First-principles data

[HISS] Ag2In (Cmcm), -0.75% biaxial strain in the (001) plane: calculated band gap = 0.00 eV
[PET-OMAD-S (machine-learned potential)] MgZnTe2 (I-42d): volume = 30.6 Å³ per atom
[r²SCAN] VTa4TiC6 (P-3m1): density of states within about 0.4 eV of the Fermi level = 0.344 states/eV per atom
[GW (G₀W₀@r²SCAN)] HP-bismuth(III) oxide: calculated band gap = 2.45 eV [lab value: Bi2O3 (α, monoclinic, P21/c): band gap 2.85 eV]